DFT results

Task: estimate the DFT-HSE06 result for RaPtCl5 (C2/c).
Answer: calculated smallest valence-to-conduction band separation at the same k-point 0.82 eV